crystal & space group & case & theory & remark & result \\
\hline
SnAl2 & P-3m1 & on the lattice of GaAl2 & SCAN & - & density of states within about 0.2 eV of the Fermi level 0.397 states/eV per atom \\
C$_{5}$Hf$_{4}$Nb & #166 & - & WC & - & density of states within about 0.2 eV of the Fermi level 0.234 states/eV per atom \\
TaAlF5 & Immm & +4.5% biaxial strain in the (001) plane & r2SCAN meta-GGA & - & density of states within about 0.2 eV of the Fermi level 0.651 states/eV per atom \\
N$_{2}$VW & #44 & -3% uniaxial deformation along [100] & GGA-PBEsol & - & density of states within about 0.2 eV of the Fermi level 0.474 states/eV per atom; mean Fermi velocity 4.393 10⁵ m/s; energy relative to the unstrained cell 17.99 meV/atom; uniaxial stress, positive in tension -21.27 GPa \\
SrBaRu2O6 & P4/mmm & -1.5% biaxial strain in the (001) plane, other dimensions held & GGA-PBEsol & - & density of states within about 0.2 eV of the Fermi level 0.538 states/eV per atom; spin polarisation near the Fermi level 6.38 %; largest spin moment on one atom 1.057 μB; mean in-plane stress, positive in tension -7.153 GPa \\
NbW$_{4}$ & #12 & - & MS2 & - & density of states within about 0.2 eV of the Fermi level 0.389 states/eV per atom \\
Au$_{2}$NiPdSn$_{4}$ & #164 & ε$_{biax}$ = +2.4% in the (0001) plane & LDA (VWN) & - & density of states within about 0.2 eV of the Fermi level 0.464 states/eV per atom \\
MoNbTe$_{4}$ & #187 & ε$_{biax}$ = +3.6% in the (0001) plane & rev-vdW-DF2 & - & density of states within about 0.2 eV of the Fermi level 0.538 states/eV per atom; mean in-plane stress, positive in tension 4.498 GPa \\
VRu2NiSi4 & Pm & - & GGA-PBEsol & doubtful: the average over energy may be far from the value at the Fermi level itself, and can even change the other way & density of states within about 0.2 eV of the Fermi level 0.648 states/eV per atom \\
Li$_{2}$MgPb & #225 & with the lattice vectors of Li$_{2}$CdPb & PBE+SOC & - & density of states within about 0.2 eV of the Fermi level 0.251 states/eV per atom; mean Fermi velocity 8.004 10⁵ m/s \\
N$_{5}$Ti$_{3}$Zr$_{2}$ & #166 & at 4.5 GPa & GGA-PBE & - & density of states within about 0.2 eV of the Fermi level 0.385 states/eV per atom \\
TaAs (tantalum monoarsenide) & #225 & - & GGA-PBEsol & - & density of states within about 0.2 eV of the Fermi level 0.786 states/eV per atom; shear modulus (Hill average) 45.86 GPa; Young's modulus (Hill average) 126.3 GPa; energy relative to the I41md structure 589.3 meV/atom; Poisson's ratio (Hill average) 0.377 \\
Mn$_{2}$Ni & #139 & - & DFT-LDA & not the ground state & density of states within about 0.2 eV of the Fermi level 1.720 states/eV per atom; mean Fermi velocity 2.253 10⁵ m/s; spin polarisation near the Fermi level -0.38 %; largest spin moment on one atom 0.048 μB \\
SiC (carborundum) & #187 & - & GGA-PBE & - & density of states within about 0.2 eV of the Fermi level 0.292 states/eV per atom; mean Fermi velocity 10.75 10⁵ m/s; energy relative to the wurtzite structure 1296 meV/atom \\
BiS2 & P63/mmc & - & r2SCAN+D4 & - & density of states within about 0.2 eV of the Fermi level 0.851 states/eV per atom; energy relative to the C2/m structure 429.7 meV/atom \\
Heusler TiAlRu2 & Fm-3m & - & GGA-PBEsol & - & density of states within about 0.2 eV of the Fermi level 0.878 states/eV per atom; mean Fermi velocity 3.385 10⁵ m/s; shear modulus (Hill average) 100.7 GPa; Young's modulus (Hill average) 263.5 GPa; elastic constant C11 360.2 GPa; elastic constant C12 163.2 GPa \\
BaBiFeO$_{6}$Pb & #216 & - & GGA-PBEsol & doubtful & density of states within about 0.2 eV of the Fermi level 0.152 states/eV per atom; spin polarisation near the Fermi level -81.19 % \\
Cu$_{2}$CoSnS$_{4}$ (CCoTS) & #121 & - & DFT-LDA & - & density of states within about 0.2 eV of the Fermi level 0.679 states/eV per atom; spin polarisation near the Fermi level -21.57 %; largest spin moment on one atom 1.121 μB \\
InIr & #221 & ε$_{biax}$ = +3% in the (001) plane & r2SCAN meta-GGA & - & density of states within about 0.2 eV of the Fermi level 0.560 states/eV per atom; mean Fermi velocity 3.895 10⁵ m/s \\
Hf2S3Se & Cm & on the lattice of Mo2S3Se & PBE+D3(BJ) & - & density of states within about 0.2 eV of the Fermi level 0.359 states/eV per atom \\
SiGe & P63/mmc & - & DFT-LDA & - & density of states within about 0.2 eV of the Fermi level 0.347 states/eV per atom; mean Fermi velocity 11.70 10⁵ m/s \\
MoW$_{3}$ & #10 & - & rev-vdW-DF2 & - & density of states within about 0.2 eV of the Fermi level 0.502 states/eV per atom \\
CN$_{3}$Nb$_{4}$ & #221 & - & GGA-PBEsol & - & density of states within about 0.2 eV of the Fermi level 0.466 states/eV per atom \\
CaO$_{6}$Ru$_{2}$Sr & #121 & under uniaxial strain of +2% in the [100] direction, other dimensions fixed & GGA-PBEsol & - & density of states within about 0.2 eV of the Fermi level 0.825 states/eV per atom \\